{"formula": "amorphous HfO2 with 6.7 OH per nm²", "case": "reaction [C5H9O2]* + HfCp(NMe2)3 → NMe2* + [C5H9O2]Hf(C5H5)(NMe2)2* (HfCp(NMe2)3 = (cyclopentadienyl)tris(dimethylamido)hafnium) at a full inhibitor layer of pivalic acid (bound by tBuCOOH + OH* → C5H9O2* + H2O; 3.3 per nm²), less one molecule per cell,, 1.19 nm² cell, gas at 10 Pa", "xc": "transition-state theory on HSE06-D3(BJ)//r2SCAN+rVV10", "remark": "not checked against measurements; an unconfirmed saddle; one patch of a glass that a learned potential made; with estimated vibrations", "Arrhenius activation energy at 250 °C, relative to the adsorbed state [eV]": 2.06, "common logarithm of the forward reaction rate coefficient (per second, from the adsorbed state) at 250 °C": -10.3, "log10 of the reaction probability at 250 °C": -19.4}
{"formula": "methylated amorphous SiO2 (a model of SiOCH), with 2.8 Si-CH3 and 1.4 OH per nm²", "case": "reaction C4H12NSi* + H2 → C4H13NSi + H* at a full inhibitor layer of bis(dimethylamino)dimethylsilane (bound by SiMe2(NMe2)2 + H* → SiC4H12N* + C2H7N; 0.7 per nm²), 1.45 nm² cell, gas at 10 Pa", "xc": "transition-state theory on HSE06-D3(BJ)//r2SCAN+rVV10", "remark": "r2SCAN+rVV10 missed its lab check on layers' densities and losses; one patch of a glass that a learned potential made; the slab may have a lower form", "Arrhenius activation energy at 250 °C, relative to the adsorbed state [eV]": 2.58, "common logarithm of the forward reaction rate coefficient (per second, from the adsorbed state) at 250 °C": -15.2, "log10 of the reverse rate constant in s⁻¹ at 250 °C": -2.6, "Arrhenius desorption energy E_des of the gaseous product, T = 250 °C [eV]": 0.56, "log10 of the desorption rate constant of the gaseous product in s⁻¹ at 250 °C": 11.8, "log10 of the reaction probability at 250 °C": -27.8}
{"formula": "amorphous Si₃N₄ with 4.3×10¹⁴ cm⁻² NH₂ and 4.3×10¹⁴ cm⁻² NH", "case": "reaction NH2* + tBuCOOH → O2CtBu* + NH3 (tBuCOOH = pivalic acid), 10 Pa gas pressure, 1.16 nm² cell", "xc": "transition-state theory on optB88-vdW//r2SCAN+rVV10", "remark": "r2SCAN+rVV10 missed its lab check on sticking probabilities; its edge-sharing tetrahedra may be unusually reactive; one patch of a glass that a learned potential made; the slab has a lower form", "Arrhenius activation energy at 250 °C, relative to the adsorbed state [eV]": 0.79, "common logarithm of the forward reaction rate coefficient (per second, from the adsorbed state) at 250 °C": 5.5, "log10 of the reverse rate constant in s⁻¹ at 250 °C": 6.7, "log10 of the reaction probability at 250 °C": -2.0}
{"formula": "Mo(110) (clean surface)", "case": "reaction EtI → I* + C2H5* (EtI = iodoethane), 10 Pa gas pressure, 1.12 nm² cell", "xc": "transition-state theory on optB88-vdW//r2SCAN+rVV10", "remark": "r2SCAN+rVV10 missed its lab check on sticking probabilities; a lower path may exist; with estimated vibrations", "Arrhenius activation energy at 250 °C, relative to the adsorbed state [eV]": 0.05, "common logarithm of the forward reaction rate coefficient (per second, from the adsorbed state) at 250 °C": 11.4, "log10 of the reverse rate constant in s⁻¹ at 250 °C": -5.9, "log10 of the reaction probability at 250 °C": 0.0}
{"formula": "Cu(111) (clean surface)", "case": "reaction HfCp(NMe2)3 → C11H22HfN3* + H* (by C-H scission; HfCp(NMe2)3 = (cyclopentadienyl)tris(dimethylamido)hafnium) at a full inhibitor layer of 2,2,6,6-tetramethyl-3,5-heptanedione (enol) (bound by Hthd → C11H19O2* + ½ H2; 1.3 per nm²), 10 Pa gas pressure, 1.48 nm² cell", "xc": "transition-state theory on r2SCAN+rVV10", "remark": "not checked against measurements; the inhibitors move aside, over an unknown barrier; with estimated vibrations", "Arrhenius activation energy at 250 °C, relative to the adsorbed state [eV]": 0.95, "log10 of the attempt frequency for reaction from the adsorbed state in s⁻¹ at 250 °C": 12.7, "common logarithm of the forward reaction rate coefficient (per second, from the adsorbed state) at 250 °C": 3.6, "log10 of the reaction probability at 250 °C": -7.5}
{"formula": "O-terminated TiN(111) with 1 ML O on the sites of the next N layer and H on 1/3 of the O atoms", "case": "reaction pyridine → C5H4N* + H* (by C-H scission), 10 Pa gas pressure, 0.93 nm² cell", "xc": "transition-state theory on r2SCAN+rVV10", "remark": "this method missed its lab check on sticking probabilities; from a constrained structure, not a true saddle; with estimated vibrations", "Arrhenius activation energy at 250 °C, relative to the adsorbed state [eV]": 3.75, "log10 of the attempt frequency for reaction from the adsorbed state in s⁻¹ at 250 °C": 12.3, "common logarithm of the forward reaction rate coefficient (per second, from the adsorbed state) at 250 °C": -23.8, "log10 of the reverse rate constant in s⁻¹ at 250 °C": -4.7, "log10 of the reaction probability at 250 °C": -33.1}
{"formula": "Ru(0001) (clean surface)", "case": "reaction C4H10O3P* + H2O → BuPO3H2 + OH* at a full inhibitor layer of butylphosphonic acid (bound by BuPO3H2 → PC4H10O3* + ½ H2; 5.7 per nm²), 10 Pa gas pressure, 1.57 nm² cell", "xc": "transition-state theory on rev-vdW-DF2//r2SCAN+rVV10", "remark": "r2SCAN+rVV10 missed its lab check on layers' densities and losses; a higher saddle may lie on the way; a lower path may exist; includes a rearrangement of the surface", "Arrhenius activation energy at 250 °C, relative to the adsorbed state [eV]": 1.76, "common logarithm of the forward reaction rate coefficient (per second, from the adsorbed state) at 250 °C": -3.6}
{"formula": "W(110) (clean surface)", "case": "reaction HfCp(NMe2)3 → C11H22HfN3* + H* (by C-H scission; HfCp(NMe2)3 = (cyclopentadienyl)tris(dimethylamido)hafnium) at a full inhibitor layer of methanethiol (bound by MeSH → CH3S* + ½ H2; 8.1 per nm²), less one molecule per cell,, 10 Pa gas pressure, 1.48 nm² cell", "xc": "transition-state theory on rev-vdW-DF2//r2SCAN+rVV10", "remark": "not checked against measurements; an unconfirmed saddle; its electronic state is in doubt; the reference layer relaxed to a lower form; with estimated vibrations", "Arrhenius activation energy at 250 °C, relative to the adsorbed state [eV]": 2.21, "common logarithm of the forward reaction rate coefficient (per second, from the adsorbed state) at 250 °C": -13.1}
{"formula": "a-Al₂O₃ with an OH site density of 7.2 sites/nm²", "case": "reaction O-H* + SnCl4 → O-SnCl3* + HCl, 10 Pa gas pressure, 1.11 nm² cell", "xc": "transition-state theory on HSE06-D3(BJ)//r2SCAN+rVV10", "remark": "r2SCAN+rVV10 missed its lab check on sticking probabilities; one patch of a glass that a learned potential made; other bonds change too; the products lie above the transition state; the slab has a lower form", "Arrhenius activation energy at 250 °C, relative to the adsorbed state [eV]": 0.52, "common logarithm of the forward reaction rate coefficient (per second, from the adsorbed state) at 250 °C": 6.5, "log10 of the reaction probability at 250 °C": 0.0}
{"formula": "Co(0001) (clean surface)", "case": "reaction Ru(EtCp)2 → C14H17Ru* + H* (by C-H scission; Ru(EtCp)2 = bis(ethylcyclopentadienyl)ruthenium) at a full inhibitor layer of acetylacetone (enol) (bound by Hacac → C5H7O2* + ½ H2; 2.7 per nm²), 10 Pa gas pressure, 1.47 nm² cell", "xc": "transition-state theory on rev-vdW-DF2//r2SCAN+rVV10", "remark": "not checked against measurements; the inhibitors move aside, over an unknown barrier; with estimated vibrations", "Arrhenius activation energy at 250 °C, relative to the adsorbed state [eV]": 2.49, "common logarithm of the forward reaction rate coefficient (per second, from the adsorbed state) at 250 °C": -10.9, "log10 of the reverse rate constant in s⁻¹ at 250 °C": 0.5, "log10 of the reaction probability at 250 °C": -23.9}
{"formula": "amorphous WO3 with 4.1 OH per nm² (a model of tungsten's native oxide)", "case": "reaction O-H* + Hf(NMe2)4 → O-Hf(NMe2)3* + HNMe2 (Hf(NMe2)4 = tetrakis(dimethylamido)hafnium) at a full inhibitor layer of trimethoxy(propyl)silane (bound by Si(nPr)(OMe)3 + H* → SiC5H13O2* + CH4O; 2.0 per nm²), less one molecule per cell,, 1.46 nm² cell, gas at 10 Pa", "xc": "transition-state theory on r2SCAN+rVV10", "remark": "not checked against measurements; from a constrained structure, not a true saddle; one patch of a glass that a learned potential made; with estimated vibrations", "Arrhenius activation energy at 250 °C, relative to the adsorbed state [eV]": 0.36, "log10 of the attempt frequency for reaction from the adsorbed state in s⁻¹ at 250 °C": 9.9, "common logarithm of the forward reaction rate coefficient (per second, from the adsorbed state) at 250 °C": 6.4, "log10 of the reverse rate constant in s⁻¹ at 250 °C": 1.4, "log10 of the reaction probability at 250 °C": -3.3}
{"formula": "bare cubic TaN(100), distorted", "case": "reaction Ru(dmpd)2 → C14H21Ru* + H* (by C-H scission, on the surface's metal atoms; Ru(dmpd)2 = bis(2,4-dimethylpentadienyl)ruthenium), 10 Pa gas pressure, 1.54 nm² cell", "xc": "transition-state theory on optB88-vdW//r2SCAN+rVV10", "remark": "r2SCAN+rVV10 missed its lab check on sticking probabilities; includes a rearrangement of the surface; its electronic state is in doubt; other bonds change too; the adsorbed molecule has a nearly broken bond; the ideal slab's distortion is peculiar to this cell", "Arrhenius activation energy at 250 °C, relative to the adsorbed state [eV]": 0.20, "common logarithm of the forward reaction rate coefficient (per second, from the adsorbed state) at 250 °C": 11.3}
{"formula": "clean (001) surface of C54-TiSi₂", "case": "reaction Ru(tmm)(CO)3 → Ru(CO)3* + tmm* (Ru(tmm)(CO)3 = tricarbonyl(trimethylenemethane)ruthenium) at a full inhibitor layer of pyridine (bound by pyridine → C5H4N* + H*; 3.8 per nm²), less one molecule per cell,, 10 Pa gas pressure, 1.57 nm² cell", "xc": "transition-state theory on r2SCAN+rVV10", "remark": "not checked against measurements; an upper limit; from a constrained structure, not a true saddle; the inhibitors move aside, over an unknown barrier; the slab has a lower form; the true top may be higher; with estimated vibrations", "Arrhenius activation energy at 250 °C, relative to the adsorbed state [eV]": 1.95, "log10 of the attempt frequency for reaction from the adsorbed state in s⁻¹ at 250 °C": 11.4, "common logarithm of the forward reaction rate coefficient (per second, from the adsorbed state) at 250 °C": -7.3, "log10 of the reaction probability at 250 °C": -19.7}
{"formula": "a-TiO₂ with an OH site density of 4.1 sites/nm²", "case": "reaction O-H* + HfI4 → O-HfI3* + HI, 10 Pa gas pressure, 1.46 nm² cell", "xc": "transition-state theory on rev-vdW-DF2//r2SCAN+rVV10", "remark": "this method missed its lab check on sticking probabilities; one patch of a glass that a learned potential made", "Arrhenius activation energy at 250 °C, relative to the adsorbed state [eV]": 0.40, "common logarithm of the forward reaction rate coefficient (per second, from the adsorbed state) at 250 °C": 9.0, "log10 of the reverse rate constant in s⁻¹ at 250 °C": 10.8, "log10 of the reaction probability at 250 °C": 0.0}
{"formula": "Cu₂O(100) with 5.6 bridging OH per 100 Å² (model for the native oxide on copper)", "case": "reaction O-H* + CoCp2 → O-Co(C5H5)* + CpH (CoCp2 = bis(cyclopentadienyl)cobalt), 10 Pa gas pressure, 1.43 nm² cell", "xc": "transition-state theory on r2SCAN+rVV10", "remark": "this method missed its lab check on sticking probabilities; a spin crossing wasn't calculated", "Arrhenius activation energy at 250 °C, relative to the adsorbed state [eV]": 1.07, "log10 of the attempt frequency for reaction from the adsorbed state in s⁻¹ at 250 °C": 11.6, "common logarithm of the forward reaction rate coefficient (per second, from the adsorbed state) at 250 °C": 1.3, "log10 of the reverse rate constant in s⁻¹ at 250 °C": 8.4, "log10 of the reaction probability at 250 °C": -9.0}
{"formula": "amorphous Ta2O5 with 4.7 OH per nm²", "case": "reaction C2H3O2* + H2 → AcOH + H* at a full inhibitor layer of acetic acid (bound by AcOH + OH* → C2H3O2* + H2O; 3.9 per nm²), 1.27 nm² cell, gas at 10 Pa", "xc": "transition-state theory on rev-vdW-DF2//r2SCAN+rVV10", "remark": "r2SCAN+rVV10 missed its lab check on layers' densities and losses; one patch of a glass that a learned potential made; the reference surface relaxed to a lower form; the slab has a lower form", "Arrhenius activation energy at 250 °C, relative to the adsorbed state [eV]": 0.86, "common logarithm of the forward reaction rate coefficient (per second, from the adsorbed state) at 250 °C": 1.5, "Arrhenius desorption energy E_des of the gaseous product, T = 250 °C [eV]": 1.01, "log10 of the desorption rate constant of the gaseous product in s⁻¹ at 250 °C": 8.1, "log10 of the reaction probability at 250 °C": -16.6}